Computed values

| Compound | Symmetry | Case | Functional | Remark | γ$_{surf}$ [J/m2] |
|---|---|---|---|---|---|
| In2Al2PAs3 | P3m1 | (11-20) surface, 10.3 Å film | r2SCAN | - | 0.56 |
| tetragonal RuPt$_3$ | P4/mmm, no. 123 | (110) face, 9.7 Å thick film | r2SCAN | - | 2.38 |
| orthorhombic ScAgGa | Immm, no. 71 | (100) face, 6.7 Å thick film | PBEsol | - | 1.52 |
| tetragonal SmRu$_2$Si$_2$ | I4/mmm, no. 139 | (100) face, 4.2 Å thick film | LDA | doubtful: it includes the strain energy of another functional's geometry | 2.29 |
| trigonal PtNi$_3$Al$_6$ | P3m1, no. 156 | (11$\bar{2}$0) face, 6.1 Å thick film | HISS | doubtful: it includes the strain energy of another functional's geometry | 1.84 |
| tetragonal LaNiSiN | P4/nmm, no. 129 | (100) face, 7.6 Å thick film | HSE06 | doubtful: it includes the strain energy of another functional's geometry | 1.51 |
| Zr2MoAu | P4/mmm | (110) surface, 9.6 Å film | HSE03+SOC | doubtful: it includes the strain energy of another functional's geometry | 1.89 |
| monoclinic HfO$_2$ | C2/m, no. 12 | (100) face, 5.2 Å thick film | PBEsol | - | 1.10 |
| orthorhombic Cu$_2$O | Cmcm, no. 63 | (100) face, 3.7 Å thick film | r2SCAN+D4 | - | 0.86 |
| monoclinic MgCd$_3$Te$_4$ | Cm, no. 8 | (010) face, 11.5 Å thick film | PET-MAD-S 1.6 (machine-learned potential) | - | 0.28 |
| monoclinic Ni$_4$Au$_2$Si$_7$ | C2/m, no. 12 | (001) face, 7.5 Å thick film | r2SCAN | - | 1.95 |
| tetragonal ScAg$_2$Zn | P4mm, no. 99 | (110) face, 7.0 Å thick film | LDA | doubtful: it includes the strain energy of another functional's geometry | 1.44 |
| orthorhombic SrZrSe$_3$ | Pnma, no. 62 | (010) face, 3.9 Å thick film | PET-OMAD-S (machine-learned potential) | - | 0.41 |
| trigonal Ga$_4$NP$_2$Sb | P3m1, no. 156 | (11$\bar{2}$0) face, 7.6 Å thick film | BLYP | doubtful: it includes the strain energy of another functional's geometry | -0.04 |
| orthorhombic WTi$_3$O$_8$ | Immm, no. 71 | (010) face, 9.8 Å thick film | PBEsol | doubtful | 0.96 |
| cubic NiSb$_2$ | Pa$\bar{3}$, no. 205 | (001) face, 12.4 Å thick film | HSE06 | doubtful: it includes the strain energy of another functional's geometry | 0.60 |